Computed values

crystal	symmetry	method	result
C3H9ClN4O7	P-1	r2SCAN + SOC	SOC-induced valence-band spin splitting 0.00 meV; VB spin-splitting coefficient α 0.00 eV Å; spin splitting ΔCB 0.00 meV; spin-splitting coefficient αCB 0.00 eV Å
Cs2KI3	P-3m1	r2SCAN+rVV10	electron density-of-states effective mass 0.35 m_e; effective density of states in the conduction band at room temperature 5.2e+18 cm⁻³; energy distance from the lowest conduction band to the next 1.07 eV; effective mass (holes) 3.4 m_e; m*_DOS,h 4.6 m_e; Nv at room temperature 2.5e+20 cm⁻³